Calculated properties

[MACE-MPA-0 (machine-learned potential)] Nb4B2SnTe (P-6m2): single-crystal elastic constant C44 = 101.7 GPa, polycrystalline Poisson's ratio ν (Hill average) = 0.285, polycrystalline longitudinal sound velocity = 5.904 km/s, isotropic aggregate VS = 3.237 km/s, elastic Debye temperature θD = 423.3 K
[MACE-MPA-0 (machine-learned potential)] Mg2CdZn2O5 (R3m): single-crystal elastic constant C44 = 30.52 GPa, polycrystalline Poisson's ratio ν (Hill average) = 0.346, polycrystalline longitudinal sound velocity = 5.803 km/s, isotropic aggregate VS = 2.819 km/s, elastic Debye temperature θD = 399.3 K
[MACE-MPA-0 (machine-learned potential)] NaGaSnO4 (I-4): single-crystal elastic constant C44 = 27.22 GPa, polycrystalline Poisson's ratio ν (Hill average) = 0.294, polycrystalline longitudinal sound velocity = 4.257 km/s, isotropic aggregate VS = 2.299 km/s, elastic Debye temperature θD = 298.7 K
[PET-OMAD-S (machine-learned potential)] Ge5SSe3Te (R3m): single-crystal elastic constant C44 = 37.00 GPa, polycrystalline Poisson's ratio ν (Hill average) = 0.263, polycrystalline longitudinal sound velocity = 3.697 km/s, isotropic aggregate VS = 2.096 km/s, elastic Debye temperature θD = 246.6 K
[SevenNet-0 (machine-learned potential)] AgAlF6 (R-3): single-crystal elastic constant C44 = 34.58 GPa, polycrystalline Poisson's ratio ν (Hill average) = 0.223, polycrystalline longitudinal sound velocity = 3.950 km/s, isotropic aggregate VS = 2.358 km/s, elastic Debye temperature θD = 328.1 K
[SevenNet-0 (machine-learned potential)] YNi2Ge (P63/mmc): single-crystal elastic constant C44 = 42.38 GPa, polycrystalline Poisson's ratio ν (Hill average) = 0.305, polycrystalline longitudinal sound velocity = 4.436 km/s, isotropic aggregate VS = 2.348 km/s, elastic Debye temperature θD = 308.7 K
[MACE-MPA-0 (machine-learned potential)] Ag2HgGeS4 (I-4): single-crystal elastic constant C44 = 21.46 GPa, polycrystalline Poisson's ratio ν (Hill average) = 0.372, polycrystalline longitudinal sound velocity = 3.572 km/s, isotropic aggregate VS = 1.613 km/s, elastic Debye temperature θD = 187.9 K
[LDA] Cs2KAlH6 (Fm-3m): single-crystal elastic constant C44 = 18.60 GPa, polycrystalline Poisson's ratio ν (Hill average) = 0.213, polycrystalline longitudinal sound velocity = 3.911 km/s, isotropic aggregate VS = 2.363 km/s, elastic Debye temperature θD = 310.9 K